Calculated properties

Crystal & Case & Functional & Remark & Net W growth per cycle (300 °C) [atoms/nm²] \\
\hline
W thermal ALD on W(110) with WOF₄ as the precursor and B₂H₆ as the co-reactant & doses: 10 Pa for 2 s then 100 Pa for 10 s, with 5 s purges & a mean-field microkinetic model on r2SCAN+rVV10//rev-vdW-DF2 (worse than guessing on published processes) & this model missed its lab check; saturation is unsure, as dense layers rebuild the surface; self-limited growth, with solid B2O3 favoured & 9.8 \\